Crystal, Symmetry, System, Theory, Valence band maximum below the vacuum level [eV]
ordered Hf0.5Zr0.5O2, I4_1md, "(100)-oriented surface, O termination above HfZrO2, from the bulk band edges", DFT (r2SCAN), 7.67
SrPt2S4, P2_1/m, "(010)-oriented surface, half a layer of PtS2 termination above SrPtS2, PtS2 and SrPtS2, from the bulk band edges", DFT (r2SCAN), 5.89
Ba2CaF6, Immm, "(013) surface, ending in F over 2 F, from the bulk band edges", DFT (r2SCAN), 7.82
tantalum(IV) oxide, P2_1/c, "(100)-oriented surface, O termination above Ta, from the bulk band edges", DFT (r2SCAN), 4.37
half-Heusler ScPtSb, F-43m, "(100) surface, ending in half a plane of Pt over ScSb, from the bulk band edges", DFT (r2SCAN), 4.09
CoGeS, P2_1/c, "(100)-oriented surface, S termination above Co, from the bulk band edges", DFT (r2SCAN), 5.34
CaCu2O4, Pmna, "(001) surface, ending in half a plane of O over Cu, from the bulk band edges", hybrid DFT (HSE06), 8.07
Ba3Sn2, P4_32_12, "(102)-oriented surface, Ba termination above Ba and 2 Ba, from the bulk band edges", hybrid DFT (HSE06), 2.33
AgBiFe2O6(O2), P1, "(-112)-oriented surface, Bi termination above O, from the bulk band edges", hybrid DFT (HSE06), 5.61
ordered Mg0.125Zn0.875O, Cm, "(001)-oriented surface, Zn2O2 termination above MgZnO2, from the bulk band edges", hybrid DFT (HSE06), 7.12
La3InO6, Cmc2_1, "(010)-oriented surface, 2 O termination above O and In, from the bulk band edges", DFT (r2SCAN), 6.24
Sr7Zr(BO3)6, R-3, "(11-20)-oriented surface, O termination above half a layer of Sr and Sr, from the bulk band edges", hybrid DFT (HSE06), 5.21
CsAlCl4, Pnma, "(001) surface, ending in Cl over Cl and CsCl2, from the bulk band edges", r²SCAN+rVV10, 8.09
GeSi3, P-4m2, "(001) surface, ending in Si over Si and Si, from the bulk band edges", hybrid DFT (HSE06), 5.20
nitratine (NaNO3), R-3c, "(10-14) surface, ending in O over NaNO, from the bulk band edges", DFT (r2SCAN), 6.95
AuAlSe2, P4_2/m, "(211)-oriented surface, Al termination above Se, from the bulk band edges", hybrid DFT (HSE06), 6.62